First-principles data

1. O vacancy with 2 added H atoms near the amorphous Al2O3/amorphous InGaZn4O7 interface, d_int = 0.7 Å (in a-Al2O3, from interface #1): HSE06 (remark: one site in one model; one charge is only metastable; includes a wider rearrangement of the stack; this method missed its lab check) E(+2/+1) − EV, with EV of amorphous InGaZn4O7 6.37 eV, E(+2/0) − EV, with EV of amorphous InGaZn4O7 3.33 eV
2. an O vacancy near the interface of amorphous HfO2 on amorphous InGaZn4O7, 1.8 Å into the amorphous InGaZn4O7 from interface 1: HISS (remark: one site in one model; one charge is only metastable; the glass itself may hold the carrier; a lower structure may be missing; the same calculation in HSE06 missed its lab check) E(+2/0) − EV, with EV of amorphous InGaZn4O7 3.75 eV